Calculations on the reaction O-H* + SiPh(OMe)3 → O-SiPh(OMe)2* + MeOH (SiPh(OMe)3 = trimethoxy(phenyl)silane) on methylated a-SiO2 slab modeling SiOCH, bearing 2.8 Si-CH3 groups and 1.4 OH groups per nm² (in-plane cell area 1.45 nm², pressure of the gas 10 Pa) with transition-state theory on ωB97M-V//r²SCAN+rVV10 (remark: not checked against measurements; one patch of a glass that a learned potential made; the slab may have a lower form) yield an E_a for desorption of the gaseous product (Arrhenius, 250 °C) of 0.34 eV and a log10 k in s⁻¹ for the product desorption step at 250 °C of 12.1.